First-principles data

| Crystal | Symmetry | System | Method | Computed band gap [eV] | experiment |
|---|---|---|---|---|---|
| half-Heusler ScNiBi | - | - | HSE06 | 0.24 | - |
| rhombohedral Hf₂Zr₂C₃N | R3m | uniaxial strain ε = +1% along [0001] | AM05 | 0.00 | - |
| trigonal Pb₅C₃Ge₂ | P3m1 | - | optB86b-vdW | 0.00 | - |
| orthorhombic MgPbZnS₃ | Imm2 | P = 6 GPa | PBE0@PBE | 1.65 | - |
| Mg2Pt3Zn | R-3m | - | PBEsol | 0.00 | - |
| tetragonal SrCaTi₂O₆ | P4/mmm | keeping the BaCaTi₂O₆ lattice | PBE | 1.79 | - |
| monoclinic lithium indium tungstate | C2/c | under +4.5% shear between [100] and [010] | HSE06@PBE | 4.89 | - |
| hexagonal potassium peroxide | P6̄2m | - | r²SCAN+rVV10 | 2.70 | - |
| monoclinic InAlAsSb | Pm | - | LAK | 0.45 | - |
| cubic strontium titanate | - | (001) biaxial strain, ε = +0.8% | PBE0 | 4.03 | unstrained SrTiO3 (cubic perovskite, Pm-3m): band gap 3.25 eV |
| Mn5Si3-type pentatitanium trisilicide | - | - | rSCAN | 0.00 | band gap 0 eV (metallic, no gap) |
| monoclinic Ge₅Si₃ | Cm | (001) biaxial strain, ε = +1% | GFN1-xTB (tight binding) | 0.18 | - |
| orthorhombic SnGeSeTe | Pmn2₁ | [100] axis strained by +1.5%, remaining dimensions unchanged | GW (G0W0 from PBE) | 0.64 | - |
| monoclinic Pd₂GeSi | P2₁/m | uniaxial strain ε = +2.25% along [010] | PW91 | 0.00 | - |
| SiO2 | P3221 | at 9 GPa | HSE06 | 8.28 | SiO2 (quartz, P3121) at ambient pressure: band gap 9.3 eV (single crystal, 298 K, indirect) |
| monoclinic InGa₅PAs₅ | Cm | (010) biaxial strain, ε = -1.5% | r2SCAN | 0.71 | - |
| tetragonal Ba₂TiNbO₆ | P4/mmm | (001) biaxial strain, ε = +1% | LDA | 0.00 | - |
| rock-salt sodium fluoride | Fm3̄m | - | GW (G0W0 from PBE) | 10.88 | band gap 11.5 eV |
| Sn3Si | P-4m2 | - | PBEsol+D3(BJ) | 0.00 | - |
| NaAg2PS4 | I-4 | - | r2SCAN | 1.89 | - |
| WMo₃SSe₇ | - | sheet, in-plane strain: -1%, biaxial | HSE06@PBE | 2.07 | - |
| trigonal Ge₂ScGaS₅ | P3m1 | P = 4 GPa | LDA | 0.00 | - |
| monoclinic Sc₃YIn₂N₆ | C2/m | - | PW91 | 0.69 | - |
| monoclinic ScIn₂AlO₆ | Cm | (010) biaxial strain, ε = +2% | HSE03 | 3.78 | - |